First-principles data

Within r²SCAN+rVV10, a neutral Al atom on Ga's site in H-terminated GaN(000-1) (H on three top atoms in four, 1.05 nm² cell) is found to have a ⟨d(Al–host)⟩ for Al in atomic layer 2 of 1.89 Å, a mean length of the Al atom's bonds to the host (in the fourth atomic layer) of 1.89 Å and a mean Al-host bond distance (Al in the 6th atomic layer) of 1.89 Å.